Formula & Symmetry & Functional & Remark & Result \\
\hline
Ni3CoPt4 intermetallic & #12 & PET-OMat-S (machine-learned potential) & without LO-TO splitting & ω_max(Γ) 234 cm-1 \\
LiZn2AlSe4 & I-4 & HSE06 hybrid DFT & - & theoretical VBM–CBM gap 3.0 eV \\